Computed values

formula & symmetry & system & functional & remark & result & experimental value \\
\hline
MnCu$_2$Al Heusler alloy & - & $\mathrm{Al_{Cu}}^{0}$ defect, 32-atom cell, from the pure elements & PET-OMat-S (machine-learned potential) & - & ΔE$_f$ 0.22 eV & - \\
NaBa3Nb2O9 & P-3m1 & neutral O vacancy (next to 2 Nb), 30-atom cell & DFT-PBEsol & - & mean outward relaxation of the nearest neighbours around the defect 0.121 Å; largest displacement of a host atom 0.462 Å & - \\
monoclinic zirconium dioxide (ZrO$_2$) & C2/m & (010) slab, 11.8 Å film & r²SCAN+D3(BJ)-ATM & - & specific surface energy 1.57 J m⁻² & ZrO2 (amorphous): mean surface energy = 0.7 J/m² (surface enthalpy, derived from experimental data) \\
orthorhombic Sc$_{10}$TaGe$_5$ & Amm2 & middle pair & DFT (r2SCAN) & doubtful & pair association energy (negative favors association) 0.077 eV & - \\